At the DFT (r2SCAN) level, the (101̄) surface plane of monoclinic Na₂Se₂O₇ (C2/c) shows an E_vac − E_VBM of 7.71 eV. At the r2SCAN+rVV10 level, the (101̄0) surface plane of trigonal Mg₂SiO₅H₂ (P31m) shows an E_vac − E_VBM of 6.11 eV. According to r2SCAN+U, the (101̄0) surface plane of hexagonal ScFeZn₂O₅ (P6₃/mmc) has an E_vac − E_VBM of 5.47 eV. According to DFT (r2SCAN), the (100) surface plane of monoclinic RaTl₂GeTe₄ (P2₁/c) has an E_vac − E_VBM of 5.03 eV.